DFT (r2SCAN) gives Nb on amorphous SiO2 (remark: a learned potential made the glass; the effective work function missed its lab check) a unrelaxed work of separation of 2.237 J/m².

DFT (r2SCAN) gives a-SiO2 covered by Mo3Co (remark: a learned potential made the glass) a unrelaxed work of separation of 1.648 J/m².

DFT (r2SCAN) predicts that Ta on amorphous SiO2 (remark: a learned potential made the glass) has a unrelaxed work of separation of 2.763 J/m².

DFT (r2SCAN) gives a-SiO2 covered by Fe (remark: a learned potential made the glass) a unrelaxed work of separation of 1.627 J/m².

DFT (r2SCAN) gives a-SiO2 covered by Cr3Re (remark: a learned potential made the glass) a unrelaxed work of separation of 1.660 J/m².

DFT (r2SCAN) predicts that NbNi on amorphous SiO2 (remark: a learned potential made the glass) has a unrelaxed work of separation of 1.386 J/m².

DFT (r2SCAN) predicts that a-SiO2 covered by Ti3W (remark: a learned potential made the glass; the effective work function missed its lab check) has a unrelaxed work of separation of 2.825 J/m².

DFT (r2SCAN) predicts that V3Ba on amorphous SiO2 (remark: a learned potential made the glass; the effective work function missed its lab check) has a unrelaxed work of separation of 2.129 J/m².

DFT (r2SCAN) gives Zn3Y on amorphous SiO2 (remark: a learned potential made the glass) a unrelaxed work of separation of 1.434 J/m².

DFT (r2SCAN) gives a-SiO2 covered by Nb3Ni (remark: a learned potential made the glass) a unrelaxed work of separation of 1.572 J/m².

DFT (r2SCAN) gives a-SiO2 covered by BeTa (remark: a learned potential made the glass) a unrelaxed work of separation of 2.100 J/m².

DFT (r2SCAN) predicts that a-SiO2 covered by Hf3Al (remark: a learned potential made the glass; the effective work function missed its lab check) has a unrelaxed work of separation of 2.510 J/m².

DFT (r2SCAN) gives Mo3Nb on amorphous SiO2 (remark: a learned potential made the glass) a unrelaxed work of separation of 1.837 J/m².

DFT (r2SCAN) gives a-SiO2 covered by W3Os (remark: a learned potential made the glass) a unrelaxed work of separation of 1.394 J/m².

DFT (r2SCAN) gives HfW on amorphous SiO2 (remark: a learned potential made the glass) a unrelaxed work of separation of 2.758 J/m².

DFT (r2SCAN) predicts that a-SiO2 covered by Ru3Sr (remark: a learned potential made the glass; the effective work function missed its lab check) has a unrelaxed work of separation of 1.739 J/m².

DFT (r2SCAN) predicts that a-SiO2 covered by V3Zr (remark: a learned potential made the glass; the effective work function missed its lab check) has a unrelaxed work of separation of 2.308 J/m².

DFT (r2SCAN) gives Mn3Ca on amorphous SiO2 (remark: a learned potential made the glass; the effective work function missed its lab check) a unrelaxed work of separation of 1.934 J/m².

DFT (r2SCAN) gives a-SiO2 covered by Sc3Pt (remark: a learned potential made the glass; the effective work function missed its lab check) a unrelaxed work of separation of 2.692 J/m².

DFT (r2SCAN) predicts that a-SiO2 covered by MgZr (remark: a learned potential made the glass) has a unrelaxed work of separation of 1.134 J/m².

DFT (r2SCAN) predicts that a-SiO2 covered by RuTi (remark: a learned potential made the glass) has a unrelaxed work of separation of 2.296 J/m².

DFT (r2SCAN) gives W3Nb on amorphous SiO2 (remark: a learned potential made the glass) a unrelaxed work of separation of 2.232 J/m².

DFT (r2SCAN) gives a-SiO2 covered by Be3Pt (remark: a learned potential made the glass) a unrelaxed work of separation of 2.124 J/m².

DFT (r2SCAN) predicts that Lu3Mg on amorphous SiO2 (remark: a learned potential made the glass; the effective work function missed its lab check) has a unrelaxed work of separation of 2.743 J/m².

r2SCAN+rVV10 predicts that the IrTe2–single-layer MoTe2 interface has a unrelaxed work of separation of 0.362 J/m².

DFT (r2SCAN) gives a-SiO2 covered by Tc3Ta (remark: a learned potential made the glass) a unrelaxed work of separation of 1.434 J/m².

DFT (r2SCAN) gives a-SiO2 covered by Nb3Ir (remark: a learned potential made the glass) a unrelaxed work of separation of 1.989 J/m².

r2SCAN+rVV10 gives the IrTe2–single-layer BiOI interface a unrelaxed work of separation of 0.243 J/m² and a change of vacuum level on adding the sheet of -0.143 eV.